First-principles data

Task: estimate the r²SCAN shifted to the HSE06 gap result for InAl2N3 (space group Cmc21).
Answer: photon energy hν at the 1 per micron onset of direct absorption 3.56 eV, calculated E_onset − E_g 0.05 eV, photon energy hν at the 10 per micron onset of direct absorption 4.30 eV, direct contribution to the absorption coefficient at 589 nm 0.00 per μm and ideal solar cell efficiency for a 0.5 μm thick absorber with direct absorption only 1.1 %